DFT results

Crystal, Space group, Theory, Result
Cu6Ga, #148, DFT (r2SCAN), mean Bader basin volume (Cu) 11.8 Å³; mean Bader basin volume (Ga) 12.9 Å³
Ag2MnInS4, #82, DFT (r2SCAN), mean Bader basin volume (Ag) 21.7 Å³; mean Bader basin volume (Mn) 13.2 Å³; mean Bader basin volume (In) 18.8 Å³; mean Bader basin volume (S) 27.3 Å³